Calculated properties

Crystal  Space group  lab value  Theory  Formation energy per atom [eV atom⁻¹]
PbS  P63/mmc  PbS (Fm-3m): formation enthalpy -100.4 kJ/mol, or -0.5203 eV/atom (298 K)  MACE-MPA-0 (machine-learned potential)  -0.5